{"compound": "GaTi/amorphous Al₂O₃ gate stack", "method": "r²SCAN", "remark": "a learned potential made the glass; this method failed a lab check: effective work function on HfO₂", "EWF [eV]": 4.045}
{"compound": "largely disordered AgPb/amorphous ZrO₂ gate stack, with 7 O/nm² at the interface", "method": "r²SCAN", "remark": "a learned potential made the glass; this method failed its lab check", "EWF [eV]": 4.811}
{"compound": "crystalline NbTaC₂/amorphous HfO₂ gate stack, with 2 O/nm² at the interface", "method": "r²SCAN", "remark": "a learned potential made the glass; this method failed its lab check", "EWF [eV]": 4.791}
{"compound": "SbSi₃/amorphous HfO₂ gate stack", "method": "r²SCAN", "remark": "a learned potential made the glass; this method failed a lab check: effective work function on HfO₂", "EWF [eV]": 3.770}
{"compound": "crystalline Ni₃Rh/amorphous HfO₂ gate stack, with 7 O/nm² at the interface", "method": "r²SCAN", "remark": "a learned potential made the glass; this method failed its lab check", "EWF [eV]": 5.721}
{"compound": "crystalline AuRe/amorphous Al₂O₃ gate stack, with 7 O/nm² at the interface", "method": "r²SCAN", "remark": "a learned potential made the glass; this method failed its lab check", "EWF [eV]": 6.315}
{"compound": "crystalline Hf₃WN₄/amorphous Al₂O₃ gate stack, with 4.5 O/nm² at the interface", "method": "r²SCAN", "remark": "a learned potential made the glass; this method failed its lab check", "EWF [eV]": 4.339}
{"compound": "crystalline Ti/amorphous HfO₂ gate stack, with 7 O/nm² at the interface", "method": "r²SCAN", "remark": "a learned potential made the glass; this method failed its lab check", "EWF [eV]": 3.757}
{"compound": "Y on amorphous Al2O3", "method": "r²SCAN", "remark": "a learned potential made the glass; this method failed a lab check: effective work function on HfO₂", "EWF [eV]": 3.474}
{"compound": "W3Tl on amorphous HfSiO4", "method": "r²SCAN", "remark": "a learned potential made the glass; this method failed a lab check: effective work function on HfO₂", "EWF [eV]": 4.376}
{"compound": "Ta₃Ir/amorphous ZrO₂ gate stack", "method": "r²SCAN", "remark": "a learned potential made the glass; this method failed a lab check: effective work function on HfO₂", "EWF [eV]": 3.976}
{"compound": "crystalline Ru₃Sc/amorphous Al₂O₃ gate stack, with 7 O/nm² at the interface", "method": "r²SCAN", "remark": "a learned potential made the glass; this method failed its lab check", "EWF [eV]": 4.694}
{"compound": "crystalline TaC/amorphous Al₂O₃ gate stack, with 2 O/nm² at the interface", "method": "r²SCAN", "remark": "a learned potential made the glass; this method failed its lab check", "EWF [eV]": 4.727}
{"compound": "Ba3Pb on amorphous SiO2", "method": "r²SCAN", "remark": "a learned potential made the glass", "EWF [eV]": 2.707, "work function of the separated electrode [eV]": 2.277}
{"compound": "crystalline Mo₃VN₄/amorphous ZrO₂ gate stack", "method": "r²SCAN", "remark": "a learned potential made the glass; this method failed its lab check", "EWF [eV]": 3.970}
{"compound": "largely disordered Pb₃V/amorphous HfO₂ gate stack, with 2 O/nm² at the interface", "method": "r²SCAN", "remark": "a learned potential made the glass; this method failed its lab check", "EWF [eV]": 4.438}
{"compound": "crystalline Ta₃Pd/amorphous ZrO₂ gate stack", "method": "r²SCAN", "remark": "a learned potential made the glass; this method failed its lab check", "EWF [eV]": 3.729}
{"compound": "Hf₃Ti/amorphous ZrO₂ gate stack", "method": "r²SCAN", "remark": "a learned potential made the glass; this method failed a lab check: effective work function on HfO₂", "EWF [eV]": 3.742}
{"compound": "largely disordered La3Ir on amorphous ZrO2 with 2 O/nm² between them", "method": "r²SCAN", "remark": "a learned potential made the glass; this method failed its lab check", "EWF [eV]": 3.538}
{"compound": "crystalline Ta₃Nb/amorphous Al₂O₃ gate stack, with 2 O/nm² at the interface", "method": "r²SCAN", "remark": "a learned potential made the glass; this method failed its lab check", "EWF [eV]": 3.935}
{"compound": "crystalline Tc₃Al/amorphous HfO₂ gate stack", "method": "r²SCAN", "remark": "a learned potential made the glass; this method failed its lab check", "EWF [eV]": 4.149}
{"compound": "largely disordered Al₃Hf/amorphous HfSiO₄ gate stack, with 7 O/nm² at the interface", "method": "r²SCAN", "remark": "a learned potential made the glass; this method failed its lab check", "EWF [eV]": 3.612}
{"compound": "InPt on amorphous HfSiO4", "method": "r²SCAN", "remark": "a learned potential made the glass; this method failed a lab check: effective work function on HfO₂", "EWF [eV]": 4.307}
{"compound": "crystalline MoW/amorphous HfO₂ gate stack, with 4.5 O/nm² at the interface", "method": "r²SCAN", "remark": "a learned potential made the glass; this method failed its lab check", "EWF [eV]": 4.059}
{"compound": "W₃Zr/amorphous SiO₂ gate stack", "method": "r²SCAN", "remark": "a learned potential made the glass", "EWF [eV]": 3.746, "work function of the separated electrode [eV]": 3.415}
{"compound": "largely disordered Ba₃Ru/amorphous ZrO₂ gate stack, with 7 O/nm² at the interface", "method": "r²SCAN", "remark": "a learned potential made the glass; this method failed its lab check", "EWF [eV]": 3.419}
{"compound": "Ir₃Ru/amorphous ZrO₂ gate stack", "method": "r²SCAN", "remark": "a learned potential made the glass; this method failed a lab check: effective work function on HfO₂", "EWF [eV]": 4.730}
{"compound": "crystalline Ta₃HfC₄/amorphous ZrO₂ gate stack, with 4.5 O/nm² at the interface", "method": "r²SCAN", "remark": "a learned potential made the glass; this method failed its lab check", "EWF [eV]": 3.711}
{"compound": "Hf₃Mo/amorphous Al₂O₃ gate stack", "method": "r²SCAN", "remark": "a learned potential made the glass; this method failed a lab check: effective work function on HfO₂", "EWF [eV]": 3.689}
{"compound": "largely disordered LaTa/amorphous ZrO₂ gate stack", "method": "r²SCAN", "remark": "a learned potential made the glass; this method failed its lab check", "EWF [eV]": 3.602}
{"compound": "BaW on amorphous Al2O3", "method": "r²SCAN", "remark": "a learned potential made the glass; this method failed a lab check: effective work function on HfO₂", "EWF [eV]": 3.326}
{"compound": "crystalline CdRh on amorphous HfO2", "method": "r²SCAN", "remark": "a learned potential made the glass; this method failed its lab check", "EWF [eV]": 4.640}